Crystal, Space group, System, Theory, Result
RuNb, "P4/mmm, #123", -, GGA-PBEsol, average DOS within approximately ±0.2 eV of the Fermi level 1.167 states/eV per atom; average band velocity magnitude at EF 4.642 10⁵ m/s; ΔE relative to the CsCl-type structure -26.24 meV/atom
AuCuNiSn, Pmm2, -, PW91, average DOS within approximately ±0.2 eV of the Fermi level 0.422 states/eV per atom
Cu5IrWTi3, "Amm2, #38", -, r²SCAN, average DOS within approximately ±0.2 eV of the Fermi level 0.643 states/eV per atom
TaSi3C2Ge2, "Pm, #6", uniaxial strain ε = -0.8% along [100], PW91, average DOS within approximately ±0.2 eV of the Fermi level 0.171 states/eV per atom